Computed values

Crystal	Symmetry	Case	Functional	Remark	Heat of formation [eV/atom]	lab value
Si2N2O	Cmc21	-	DFT-LDA	doubtful: it includes the strain energy of another functional's geometry	-1.91	formation enthalpy -887.5 kJ/mol (sinoite, 298.15 K)
NbW3S5Se3	Cm	sheet, 1 layer	DFT (PBE)	doubtful: it includes the strain energy of another functional's geometry	-0.80	-
ZrWGa6	C2/m	-	PET-OMat-S (machine-learned potential)	-	-0.18	-
rhombohedral Bi2Se3	-	-	r²SCAN+D3(BJ)	-	-0.44	formation enthalpy -140.2 kJ/mol (298 K)
C54 TiGe2	-	-	rev-vdW-DF2	-	-0.39	-
ordered MgSn0.5Si0.5N2	Pc	-	SevenNet-0 (machine-learned potential)	-	-0.80	-
SnZnSe2	R3m	-	DFT (r2SCAN)	doubtful: it includes the strain energy of another functional's geometry	-0.50	-
Co3V2Si4	P-3m1	-	PET-OMat-S (machine-learned potential)	-	-0.31	-
MgCdZn4S4Se2	C222	-	DFT (PBE)	-	-0.83	-
GeSb2S2Te2	R3m	-	r²SCAN+rVV10	-	-0.12	-
HfSnSe2Te2	Pm	sheet, 1 layer	MACE-MPA-0 (machine-learned potential)	doubtful: it includes the strain energy of another functional's geometry	-0.65	-
In4P2AsSb	Cm	-	PET-OMat-S (machine-learned potential)	-	-0.17	-
trirutile Fe2TeO6	-	-	DFT (PBEsol)	-	-1.20	-
ordered Hf0.5Ti0.5NBr	P21/m	-	SevenNet-0+D3(BJ) (machine-learned potential)	-	-1.71	-
Ni5Pt3GeSi7	Pm	-	PET-OMat-S (machine-learned potential)	-	-0.51	-
NbMoAs2	Imm2	-	DFT (PBE)	doubtful: it includes the strain energy of another functional's geometry	-0.41	-